Calculated properties

PdSnS4 (P2/m)
functional: HSE06+D3(BJ)
remark: doubtful
calculated band-gap energy: 0.5 eV

tantalum gold carbide (Ta$_{2}$Au$_{2}$C) (R-3m)
functional: HSE06
calculated band-gap energy: 0.0 eV

Zn$_{2}$Hg$_{4}$SeTe$_{5}$ (Cm)
functional: WC
calculated band-gap energy: 0.0 eV

Ru$_{2}$In$_{3}$Pb intermetallic (Pmmm)
functional: HSE06
calculated band-gap energy: 0.0 eV

C3H5NS2 (P-1), at 1.5 GPa
functional: PBE0
calculated band-gap energy: 4.5 eV

Sr2MgHg3 (Cm), on the lattice of Sr2MgIn3
functional: HSE06
calculated band-gap energy: 0.0 eV

RePd$_{5}$ intermetallic (Cmmm), -2.4% biaxial strain in the (001) plane
functional: optB88-vdW
calculated band-gap energy: 0.0 eV

Mg$_{4}$CuGa intermetallic (I422), at 2 GPa
functional: HSE06
calculated band-gap energy: 0.0 eV

Au$_{2}$InBi intermetallic (Pmmm)
functional: HSE06
calculated band-gap energy: 0.0 eV

tungsten silicide (W$_{3}$Si$_{2}$) (P4/mbm), +1% biaxial strain in the (001) plane
functional: HSE06
calculated band-gap energy: 0.0 eV

LuHI$_{2}$ (P6$_{3}$/mmc), on the lattice of LaHI2
functional: HSE06+D3(BJ)
calculated band-gap energy: 3.5 eV

IrMgIn$_{3}$ intermetallic (Pm-3m), on the lattice of CoMgIn3
functional: HSE06
calculated band-gap energy: 0.0 eV

TaIrCu$_{4}$ intermetallic (F-43m)
functional: r2SCAN
calculated band-gap energy: 0.0 eV

Hf$_{2}$TiS$_{2}$Se$_{4}$ (P3m1), at 0.5 GPa
functional: SCAN
calculated band-gap energy: 0.2 eV

zirconium palladium silicide (ZrPdSi) (Pnma), at 2 GPa
functional: HISS
calculated band-gap energy: 0.0 eV

ordered Ag$_{2}$Sn$_{0.5}$Si$_{0.5}$STe$_{2}$ (Cm), +3.6% uniaxial strain along [010]
functional: HSE06
calculated band-gap energy: 0.9 eV